Calculated properties

Q: What does r²SCAN give for Ca2ZrPt4Ge3 (P-4m2)?
A: The dip position in the reflection spectrum is 690 nm and the reflectivity at the bottom of the spectral dip is 43 %.

Q: What does HSE give for Rb2ScPuO6 (Fm-3m)?
A: The calculated band gap Eg is 2.80 eV.

Q: What does r²SCAN give for Fe3Co (Cmmm)?
A: The elastic shear modulus is 99.1 GPa, the Young's modulus of elasticity is 254 GPa, the Poisson coefficient is 0.28, the density is 8.20 g/cc, the bulk modulus is 195 GPa and the universal anisotropy index (5G_V/GR + KV/KR − 6) is 0.55.

Q: What does r²SCAN give for Y2MgSi2 (P4/mbm)?
A: The bulk modulus B is 81 GPa.

Q: What does r²SCAN give for Y12Cu5In (Immm)?
A: The nearest-neighbour Cu–Cu distance is 2.44 angstrom, the shortest Y–Cu bond length is 2.77 angstrom and the shortest Y–In bond length is 3.36 angstrom.

Q: What does r²SCAN give for CaRu2P2 (I4/mmm)?
A: The real dielectric function ε1(633 nm) is 6.8 and the imaginary part of the dielectric function at 633 nm is 16.

Task: estimate the r²SCAN+rVV10 result for Tl3La2PuTe6 (C2/m).
Answer: number of 6d electrons per plutonium atom in filled states 2.1, number of 5f electrons per plutonium atom in filled states 5.3, band center ε_5f − E_VBM of occupied Pu states -0.86 eV, number of 5s electrons per tellurium atom in filled states 1.7, band center ε_5s − E_VBM of occupied Te states -10.49 eV and number of 5p electrons per tellurium atom in filled states 4.4

Q: What does r²SCAN+rVV10 shifted to the HSE06 gap give for WMoS4 (Cmm2)?
A: The calculated offset of the absorption onset above the band gap is 0.65 eV, the E_onset (direct absorption, α = 10/μm) is 2.24 eV, the α_direct at λ = 589 nm is 0.00 per μm and the ideal PCE at 0.5 μm absorber thickness (direct transitions only) is 12.1 %.

Q: What does r²SCAN+U give for RbCu2H3Se2O10 (C2/m)?
A: The site-averaged Cu spin moment (incl. induced contributions) is 1 μB.

Q: What does r²SCAN shifted to the HSE06 gap give for CsRh2F7 (C2/c)?
A: The principal index of refraction at λ = 589 nm with vibration direction 44° from c is 1.81, the principal refractive index at 589 nm (17° from a) is 1.82 and the refractive index nb at 589 nm is 1.83.

Q: What does r²SCAN give for Fe2CoPt9 (P4/mmm)?
A: The E_f is -0.24 eV/atom.

Task: estimate the r²SCAN result for Sr2PdH6 (I4/mmm).
Answer: volume 11.6 Å^3/atom

Q: What does r²SCAN shifted to the HSE06 gap give for Ca2HoTaO6 (P2_1/c)?
A: The refractive index extrapolated to infinite wavelength is 1.96, the ion-clamped dielectric constant is 3.86, the n at 589 nm is 2.00, the birefringence Δn at long wavelengths is 0.019, the birefringence at 589 nm is 0.021 and the V-number is 39.

Task: estimate the r²SCAN result for MgPdF4 (Cmmm).
Answer: CBM effective mass 6.20 m_0

Task: estimate the r²SCAN+rVV10 result for Rb3DySc2Te6 (C2/m).
Answer: shortest Sc–Te bond length 2.97 angstrom, shortest Dy–Te bond length 3.07 angstrom and shortest Rb–Te bond length 3.55 angstrom

Q: What does r²SCAN+rVV10 give for Rb3SbSe3 (P2_13)?
A: The shortest Sb–Se bond length is 2.58 angstrom and the shortest Rb–Se bond length is 3.37 angstrom.